Computed values

At the r2SCAN+rVV10 level, amorphous Al$_{0.65}$Hf$_{0.3}$Ta$_{0.05}$O$_{1.7}$ (remark: a learned potential made the glass) shows a density of 5.858 g/cm³, a Young's modulus of 156.108 GPa, a mean coordination of the cations of 5.256, a mean bond length of 1.931 Å and a formation energy of -3.370 eV/atom. According to r2SCAN+rVV10, amorphous C52Si24H19O5 at 2.405 g/cm³ (remark: a learned potential made the glass) has a harmonic heat capacity (100 K) of 0.186 J/(g K), a harmonic heat capacity (150 K) of 0.353 J/(g K), a harmonic heat capacity (200 K) of 0.516 J/(g K), a harmonic heat capacity (250 K) of 0.667 J/(g K), a harmonic heat capacity (300 K) of 0.803 J/(g K) and a harmonic heat capacity (400 K) of 1.02 J/(g K). According to HSE06 hybrid DFT, holes trapped by the film itself in amorphous Al–N–O (42.9 at.% Al, 14.3 at.% N and 42.9 at.% O) (mean across sites) (remark: this method missed its lab check in oxides; a learned potential made the glass) has a vertical level above valence band (charge +1 to 0) of 2.72 eV and a vertical level below conduction band (charge +1 to 0) of 1.85 eV. According to r2SCAN+rVV10, amorphous SiBO$_{x}$N$_{y}$ (Si:B = 89:11, O:N = 38:62) (remark: a learned potential made the glass) has a mean Born charge (B) of 2.06 e, a mean Born charge (N) of -2.23 e, a mean Born charge (O) of -1.92 e and a mean Born charge (Si) of 3.27 e. According to r2SCAN with HSE06's shift, amorphous Si$_{0.64}$Al$_{0.27}$Ti$_{0.09}$O$_{1.865}$ (remark: a learned potential made the glass) has a calculated Tauc gap of 4.695 eV and a refractive index at 633 nm of 1.559. At the r2SCAN+rVV10 level, amorphous Hf$_{0.31}$Y$_{0.29}$Zr$_{0.26}$Al$_{0.14}$O$_{1.785}$ (remark: a learned potential made the glass) shows an electronic dielectric constant of 4.14 and a static dielectric constant of 19.6. At the r2SCAN+rVV10 level, amorphous Ge$_{0.36}$Te$_{0.35}$Se$_{0.29}$ (remark: a learned potential made the glass; this method failed its lab check; its conductivities tend to be low) shows a Allen-Feldman thermal conductivity (100 K) of 0.130 W/(m K), a Allen-Feldman thermal conductivity (150 K) of 0.136 W/(m K), a Allen-Feldman thermal conductivity (200 K) of 0.139 W/(m K), a Allen-Feldman thermal conductivity (250 K) of 0.140 W/(m K), a Allen-Feldman thermal conductivity (400 K) of 0.142 W/(m K) and a Allen-Feldman thermal conductivity (500 K) of 0.142 W/(m K). According to r2SCAN+rVV10, amorphous Ge39Se54Te7 (remark: a learned potential made the glass) has a density of 4.49 g/cm³. At the r2SCAN meta-GGA level, amorphous W$_{0.79}$Si$_{0.21}$ (remark: a learned potential made the glass; some cells are partly ordered; this method failed its lab check) shows a total thermal conductivity at 300 K of 5.04 W/(m K), an electronic thermal conductivity at 300 K of 4.50 W/(m K) and a vibrational thermal conductivity at 300 K of 0.54 W/(m K). At the r2SCAN+rVV10 level, amorphous Si–C (31 at.% Si and 69 at.% C, mass density 2.896 g cm⁻³) (remark: a learned potential made the glass) shows a Cahill-Pohl minimum thermal conductivity at 300 K of 1.7 W/(m K), a Cahill-Pohl minimum thermal conductivity at high temperature of 3.0 W/(m K), a longitudinal speed of sound of 11.2 km/s and a transverse speed of sound of 6.63 km/s. At the r2SCAN meta-GGA level, amorphous W$_{0.79}$N$_{0.21}$ (remark: a learned potential made the glass; some cells are partly ordered) shows a Kubo-Greenwood resistivity at 300 K of 171 μΩ cm. According to r2SCAN+rVV10, amorphous Ta$_{0.77}$Y$_{0.23}$O$_{2.27}$ (remark: a learned potential made the glass) has an electronic dielectric constant of 4.30 and a static dielectric constant of 19.4.